Calculated properties

Task: estimate the LDA result for Mg<sub>2</sub>HgZn<sub>2</sub>Te<sub>5</sub> (magnesium mercury zinc telluride) (space group R3m).
Answer: cell volume per atom 30.5 Å³/atom

Q: What does HSE06 give for Ba2AlBiO6 (space group Fm-3m)?
A: The cell volume per atom is 13.3 Å³/atom.

Task: estimate the r²SCAN+rVV10 result for scandium(III) sulfide (space group R-3c) (-0.8% biaxial strain in the (11-20) plane).
Answer: cell volume per atom 20.8 Å³/atom

Task: estimate the r²SCAN+D3(BJ) result for Sr<sub>2</sub>CdI<sub>6</sub> (strontium cadmium iodide) (space group P-31m).
Answer: cell volume per atom 42.9 Å³/atom

Task: estimate the HSE06 result for LiTiRhPb intermetallic (space group F-43m) (at 5 GPa).
Answer: cell volume per atom 15.3 Å³/atom

Q: What does PET-MAD-S 1.6 (machine-learned potential) give for In<sub>3</sub>AlSbPAs<sub>2</sub> (space group Cm)?
A: The cell volume per atom is 27.7 Å³/atom.

Task: estimate the PBEsol result for CsRb2BiF6 (space group R3).
Answer: cell volume per atom 23.4 Å³/atom

Task: estimate the PBEsol result for PdCu<sub>4</sub>Bi intermetallic (space group F-43m).
Answer: cell volume per atom 14.2 Å³/atom